First-principles data

crystal, symmetry, system, functional, remark, result
α-Ga2O3 (R-3c) with Zr on 6.25% of the Ga sites (2.6×10²¹ cm⁻³), -, "periodic array of neutral dopants, at the undoped r2SCAN lattice, no spin-orbit coupling", HSE06 on r²SCAN geometries, not checked against measurements; the Fermi level is uncertain, penetration of the Fermi level into the conduction band 1.737 eV
an extra Ar atom in amorphous WSi2, -, "mean over cells, at the most stable site", DFT-r2SCAN, "a most stable site has a host atom moved to another place, and a lower one may have been missed; a learned potential made the glass", minimum Ar–host separation 2.65 angstrom; nearest-neighbour count of Ar 13
MgCl2(10-14) surface, -, "reaction Mg* + 2 Cl* + CH3SH(g) → Mg vacancy + MgCl(SCH3)(g) + HCl(g) at a top Mg atom (originally bonded to 5 Cl), A = 1.56 nm² per surface cell", HSE06-D3(BJ)//r²SCAN+rVV10, r2SCAN+rVV10 missed its lab check on which materials etch, overall energy of reaction per atom etched 4.33 eV
ZnTe, F-43m, "interstitial H, charge -1, no free-carrier scattering, 1e20 defects/cm³", PBEsol (partly with r²SCAN force constants) + T-matrix and Boltzmann transport, "the same calculation in r2SCAN missed its lab check on dopants that give free carriers; the defect's scattering is probably a little low; rough, as an atom is too loosely held to be harmonic", phonon thermal conductivity kph at room temperature for a Casimir length of 20 nm 2.18 W/m·K; phonon thermal conductivity kph at room temperature for a Casimir length of 100 nm 3.85 W/m·K; phonon thermal conductivity kph at room temperature for a Casimir length of 1000 nm 5.91 W/m·K